{"formula": "bare Ir(111) slab", "case": "surface Ir atom (bonded to 9 Ir, and to Sn of the adsorbate; 0.1 Å above the adsorbate-free surface's top heavy atom) beside reacted Sn(NMe2)4 (split into C6H18N3Sn (on Ir) and C2H6N (on Ir)), adsorbed at a surface density of 0.98 × 10¹⁴ per cm²", "xc": "r²SCAN+rVV10", "remark": "other products may be lower", "shortest Ir-Ir bond distance [Å]": 2.68, "max. Ir-Ir bond distance [Å]": 2.80, "d(Ir–Sn_ads) [Å]": 2.54}